Calculated properties

dissociative electron attachment to gas-phase C$_3$H$_6$ yielding H⁻ and CH$_3$CCH$_2$, parent molecule: propene | r2SCAN-D4//ωB97X-D3(BJ) (remark: not checked against measurements) | 0 K thermochemical threshold energy: 3.62 eV
MoOCl$_4$* → MoOCl$_3$* + Cl* on Mo(110) precovered with 5.3 Cl/nm², 1.12 nm² of surface per periodic cell | r2SCAN+rVV10//rev-vdW-DF2 (remark: this method puts whole depositions too far uphill; the layer rearranges into a higher form than its reference, and a lower one may exist; it may split as it lands) | ΔE of reaction with adsorbates at infinite separation: -0.52 eV
pristine AlN(10$\bar{1}$0), surface N atom (bonded to 4 Al; 0.1 Å below the adsorbate-free surface's top heavy atom) beside reacted CF2 (split into CF (on Al and N) and F (on Al)), adsorption density 1.08 nm⁻² | PBEsol ΔSCF on r2SCAN+rVV10 geometries (remark: its lab check passed, but had no case like this; other products may be lower) | E$_B$(N 1s) (adsorbate-free surface E$_{vac}$ = 0, calibrated to one experimental line): 401.30 eV | N 1s binding energy shift relative to the substrate peak: -0.05 eV
a-SiOₓ, x = 1.5, with a single Al interstitial, charge state +2, E$_F$ at midgap, averaged over the lowest-energy site of each cell | PBEsol on r2SCAN geometries (remark: not checked against measurements; the glass is a bond-switching model; charge or spin leaves the guest in some cells) | solution energy relative to bulk Al: 3.69 eV | solution energy referenced to the isolated Al atom: -0.12 eV
chlorine-containing Σ = 3 (112)[1$\bar{1}$0] symmetrical tilt boundary in face-centred cubic Ir, sitting substitutionally on Ir positions, solute excess counted as 5.52 solute atoms per nm² | r2SCAN | minimum Cl-Ir internuclear distance: 2.34 Å | minimum Cl–Cl separation: 2.72 Å | Bader charge on the chlorine solute: -0.33 e | increase in normal expansion over the pure, solute-free grain boundary: 0.14 Å
Si(111), with one H on each top Si atom, band of the N-C stretch of CH2 bonded to C and N (mixed with the N-C stretch of CH3 bonded to N; skeletal bend at Hf bonded to three N and Si; 3 modes per cell) at the reacting site after the step Si-H* + Hf(NEtMe)4 → Si-Hf(NEtMe)3* + HNEtMe, 1.2 nm² cell | PBEsol (remark: the product may have lower forms) | average bond length for the stretching mode: 1.450 Å
Au$_3$Rb$_2$ (#71), r2SCAN-relaxed structure, a < b < c | LAK | ρ₀λ product along a (constant mean free path approximation): 24.1 ×10⁻¹⁶ Ω m² | b-axis ρ₀λ figure of merit in the constant-mean-free-path approximation: 23.6 ×10⁻¹⁶ Ω m² | ρ₀λ product along c (constant mean free path approximation): 74.0 ×10⁻¹⁶ Ω m² | ρλ (constant λ, from direction-averaged σ): 30.8 ×10⁻¹⁶ Ω m²
S + Mo system (two neutral atoms in free space), energetically most favorable electronic state identified | scalar-relativistic r2SCAN | HOMO level at 1.1 Å separation: -3.26 eV | HOMO level at 1.2 Å separation: -3.76 eV | HOMO level at 1.3 Å separation: -3.19 eV | HOMO level at 1.4 Å separation: -4.27 eV | HOMO level at 1.5 Å separation: -4.35 eV | HOMO level at 1.6 Å separation: -4.40 eV
hafnium nitride (#225), Si$_{\mathrm{i}}$ migration | r2SCAN | Bader atomic charge of silicon in the transition-state configuration: 0.31 e | Si magnetic moment at the saddle point: 0.0 μ_B | relaxation volume at the saddle point: 24.7 Å^3 | shortest Si-N interatomic distance at the saddle point: 1.73 Å
hydrolysis of the B–O bond in the B$_2$O$_3$ cluster model B(OH)$_2$-OB(OH)$_2$ by H2O in aqueous solution, associative mechanism, in pure water, 3 extra water molecules treated explicitly | DLPNO-CCSD(T)/CBS//B3LYP-D4 plus ωB97M-V/SMD solvation (remark: this method missed its lab check) | Gibbs energy ΔG of the post-reactive complex relative to the reactants at infinite separation (25 °C): 1.0 kJ/mol
gaseous CoBr(CO)2, name: bromodicarbonylcobalt | ωB97M-V//ωB97X-D3(BJ) | Co 3d character of the orbital vacated on vertical ionization: 72 % | Br 4p character of the orbital vacated on vertical ionization: 18 % | C 2p character of the orbital vacated on vertical ionization: 5 % | root-mean-square radius of the orbital emptied on vertical ionisation: 1.4 Å
the gas-phase reaction Si(CH3)3(N(CH3)2) + cyclo[OSiH2OSiH2] → Si(CH3)3(OSiH2OSiH2N(CH3)2), second reactant: a molecular model of a siloxane ring of two Si; surface modeled: silica | transition-state theory with Eckart tunneling on PW6B95-D3(BJ)//ωB97X-D3(BJ) (remark: not checked against measurements; overstated, as the saddle lies below the reactants) | log10 rate constant (cm3 molecule-1 s-1, 100 °C, high-P limit): -17.4 | log10 rate constant (cm3 molecule-1 s-1, 200 °C, high-P limit): -17.2 | log10 rate constant (cm3 molecule-1 s-1, 300 °C, high-P limit): -17.0 | log10 rate constant (cm3 molecule-1 s-1, 400 °C, high-P limit): -16.8
LaF3(0001), reaction La* + 3 F* + 3 Sn(acac)2(g) → La vacancy + La(acac)3(g) + 3 SnF(acac)(g) at a top La atom (originally bonded to 9 F), 1.33 nm² cell | RPBE//r2SCAN+rVV10 (remark: r2SCAN+rVV10 missed its lab check on which materials etch) | net reaction energy per atom removed: 1.32 eV
a shorted capacitor of tetragonal (P4mm) KNbO3 (001) between TiN(001) electrodes, 17 cation planes thick, ending in KO, rock-salt TiN strained to fit the film, abrupt single-domain model, polarity named as it started | PBEsol on r2SCAN+rVV10 geometries (remark: not checked against measurements; the electrode is strained by up to 6.0%; the film lost most of its polarization as it relaxed; carriers spilled into the film in r2SCAN+rVV10, so barriers and fields reflect a pinned band edge, not the interface; rough, as the potential in the film isn't linear) | electric field across the film thickness (negative when opposing the polarisation): 0.0 MV/cm
gas-phase reaction Al(OMe)3 + NH3 → Al(NH2)(OMe)2 + MeOH | ωB97M-V//PBE0-D3(BJ) (remark: not checked against measurements; the saddle lies below the separated products; the reactants first form a complex; the barrier from the reactants' complex may be much higher) | enthalpy of activation at 298 K (one step, relative to separated reactants): -30.5 kJ/mol | apparent Gibbs free energy barrier of the single step at 298 K and 1 bar, relative to infinitely separated reactants: 12 kJ/mol | apparent Gibbs free energy barrier of the single step at 500 K and 1 bar, relative to infinitely separated reactants: 42 kJ/mol | apparent Gibbs free energy barrier of the single step at 700 K and 1 bar, relative to infinitely separated reactants: 71 kJ/mol
hydroxylated ($\bar{1}$11) face of monoclinic-phase HfO$_2$ with singly coordinated OH at 2.3 nm⁻² and bridging OH at 2.3 nm⁻², band of the bend of OH bonded to two Hf (mixed with the Hf-O stretch of OH bonded to two Hf; the 3rd highest in wavenumber of 3 such; one mode per cell) at the reacting site before the step O-HfCl3* + H2O → O-HfCl2(OH)* + HCl (earlier: HfCl4 binds at O-H and loses Cl as HCl), cell covering 1.3 square nanometres | rev-vdW-DF2 (remark: not checked against measurements) | surface-normal component of the infrared intensity per cell: 16 km/mol
GaCuZr (#194), r²SCAN geometry | PBEsol (remark: the lattice has imaginary phonons at 295 K in one or more functionals) | ρ₀λ product along a (constant mean free path approximation): 12.0 ×10⁻¹⁶ Ω m² | ρ₀λ product along c (constant mean free path approximation): 8.48 ×10⁻¹⁶ Ω m² | ρλ (constant λ, from direction-averaged σ): 10.6 ×10⁻¹⁶ Ω m²
gaseous NbOBr2⁺, singlet, cation of: dibromooxoniobium | ωB97X-D3(BJ) | harmonic vibrational frequency of mode 1 of 6 (ascending order): 80 cm⁻¹ | harmonic vibrational frequency of mode 2 of 6 (ascending order): 175 cm⁻¹ | harmonic vibrational frequency of mode 3 of 6 (ascending order): 220 cm⁻¹ | harmonic vibrational frequency of mode 4 of 6 (ascending order): 342 cm⁻¹ | harmonic vibrational frequency of mode 5 of 6 (ascending order): 395 cm⁻¹ | harmonic vibrational frequency of mode 6 of 6 (ascending order): 1129 cm⁻¹
[Rh(OH)$_3$(H$_2$O)$_3$] in water, singlet state, octahedral geometry | B3LYP-D4/C-PCM with 12 explicit outer waters | average Rh–O(hydroxide) bond length: 2.014 Å | average Rh–O$_w$ bond distance: 2.108 Å | avg. no. of H-bonds donated to outer H₂O: 7.7 | ⟨n$_{HB}$⟩ accepted from outer-shell waters: 7
aqueous cleavage of the Ga-O bond of Ga(OH)2(H2O)-OIn(OH)2(H2O) (a cluster model of an oxide of In, Ga, Zn or Sn, such as IGZO or ITO) by HF with H3O⁺, with 3 extra waters treated explicitly, 1 mol L⁻¹ preassembled etchant, metal first coordinates the incoming group | PBE0-D3(BJ)/SMD//B3LYP-D4 (remark: this method missed its lab check; the metal has fewer neighbors than in many solids, so may react far more easily than its film; the metal may hold too few waters; ωB97M-V's barriers on metals are below measured ones; forms with a further bridge, which can be much lower, were left out) | Gibbs energy of activation at 25 °C taken as the largest increase from the reactants or any preceding minimum: 49.3 kJ/mol | decadic logarithm of the Eyring–Polanyi rate per bond in s⁻¹ at 25 °C with the pre-formed etchant complex at 1 mol dm⁻³: 4.2
α-gallium nitride, Zn atom occupying a Ga lattice site complexed with a B atom occupying a Ga lattice site, charge -1, C1 symmetry, local vibrational mode: the highest of 8 | r2SCAN | harmonic wavenumber ν̃: 796 cm⁻¹ | harmonic wavenumber ν̃ after ¹¹B → ¹⁰B isotope substitution of the defect boron atom: 817 cm⁻¹ | harmonic LVM frequency for ¹⁵N instead of ¹⁴N at one nitrogen located 1.60 Å from the defect boron: 793 cm⁻¹
wz-GaN:Ca,Si with 8.33% Ca and 8.33% Si as percentages of all cation sites, (0001) film, ε$_{xx}$ = ε$_{yy}$ = -2%, single SQS cell (Ga$_{40}$Ca$_4$Si$_4$N$_{48}$) | r2SCAN+rVV10 (remark: this method missed its lab check) | ε$_∞$ perpendicular to c: 5.26 | ε$_∞$,∥: 5.57
the gas-phase reaction Mg(OiPr)2 + NH3 → Mg(NH2)(OiPr) + iPrOH | CCSD(T)//PBE0-D3(BJ) (remark: not checked against measurements) | ΔH(298 K) of reaction: 62.6 kJ/mol
low-density non-crystalline InGaZnO$_4$ (mass density 4.75 g/cm³), In atom (bonded to 6 O; to 5 O without the defect; 2.85 Å from the defect) at interstitial H (charge +1; as a hydroxyl; nearest metals In at 2.8 Å, In at 2.8 Å, Ga at 2.8 Å, In at 2.9 Å and Ga at 2.9 Å) | HSE06 on r2SCAN geometries (remark: such values missed their lab check, which had only other elements; a learned potential made the glass) | C_Q (e²qQ/h) of ¹¹⁵In: 271 MHz
gas-phase reaction CoCp(CO)2 + Si(CH3)(OSiH3)3 → Co(CH3)(CO)2 + Si(OSiH3)3(cyclo[CHCHCHCHCH]), second reactant: a molecular model of a methyl; surface modeled: a low-k organosilicate | ωB97X-D3(BJ) | S(TS) − S(separated reactants) at 298 K and 1 bar on the triplet path: -200.7 J/(mol K) | zero-point component of ΔH‡ for the S = 1 pathway vs. separated reactants: -5.2 kJ/mol
gas-phase dissociative electron attachment e⁻ + NiCl2(OMe2) → NiCl2⁻ + Me2O | PBE0-D3(BJ)//ωB97X-D3(BJ) (remark: not checked against measurements) | 0 K thermochemical threshold energy: -1.98 eV
gas-phase ligand exchange Ru(CH3)Cp(CO)2 + AlH3 → RuHCp(CO)2 + AlH2(CH3) | ωB97M-V//ωB97X-D3(BJ) (remark: not checked against measurements) | enthalpic barrier at 298 K from infinitely separated reactants along the singlet reaction path: 78.7 kJ/mol
bare Co(0001) vs. methylated amorphous SiO$_2$ standing in for SiOCH, σ(Si-CH$_3$) = 2.8 nm⁻², σ(OH) = 1.4 nm⁻², initial uptake of bis(ethylcyclopentadienyl)ruthenium after the inhibitor (dimethylamino)trimethylsilane (100 Pa; a full layer wherever it stays), precursor partial pressure 10 Pa | transition-state theory on optB88-vdW//r2SCAN+rVV10 (no better than guessing on published processes) (remark: r2SCAN+rVV10 missed its lab check on sticking probabilities; first steps on ideal surfaces, not a film's selectivity; one patch of a glass that a learned potential made; the slab may have a lower form; this approach missed its lab check on selectivity; uptake on Co(0001) may be too high) | base-10 logarithm of the uptake rate on Co(0001) relative to SiOCH at 150 °C: 19.5 | base-10 logarithm of the uptake rate on Co(0001) relative to SiOCH at 250 °C: 19.1 | base-10 logarithm of the uptake rate on Co(0001) relative to SiOCH at 350 °C: 15.3
amorphous In-Ga-Zn oxide (In:Ga:Zn = 5:1:6), Zn atom (bonded to 5 O; 3.89 Å from the defect) at an O vacancy holding two H (charge +2; as one H on metal and a hydroxyl; the missing O was bonded to 2 In and 1 Ga; nearest metals Ga at 1.7 Å, In at 2.1 Å, Zn at 3.2 Å, In at 3.3 Å and Zn at 3.4 Å) | r2SCAN (remark: not checked against measurements; a learned potential made the glass; without the cell's charged background, about 0.2 eV higher per unit of positive charge; with the core hole its sign may differ) | initial-state Zn 1s core-level shift (CLS) from the mean Zn binding energy in the defect-free film: 0.03 eV | initial-state contribution to the Zn 1s binding energy shift, referenced to the same atom with no defect present: 0.20 eV
Ru(MeCp)2/purge/N$_2$O/purge thermal ALD process for Ru on Ru(0001), doses: 10 Pa for 2 s then 100 Pa for 10 s, with 5 s purges | a mean-field microkinetic model on optB88-vdW//rev-vdW-DF2 (worse than guessing on published processes) (remark: this model missed its lab check; the model has no sink for the precursor's carbon, so any that stays limits growth; no sign that the precursor is stable) | maximum ALD window temperature in a 50–400 °C scan: 400 °C
the gas-phase ion-pair formation e⁻ + BCl2(NHMe) → BCl2⁻ + NHMe⁺ (rearranged) + e⁻ | r2SCAN-D4//ωB97X-D3(BJ) (remark: not checked against measurements) | 0 K thermochemical threshold energy: 10.33 eV
C + S system (two neutral atoms in free space), lowest-lying state found, measured from the free-atom dissociation limit | scalar-relativistic CCSD(T) (remark: not checked against measurements) | interatomic potential at 0.07 Å: 12351.0 eV | interatomic potential at 0.1 Å: 7318.5 eV | interatomic potential at 0.125 Å: 5148.4 eV | interatomic potential at 0.2 Å: 2319.9 eV | interatomic potential at 0.25 Å: 1512.0 eV | interatomic potential at 0.3 Å: 1018.0 eV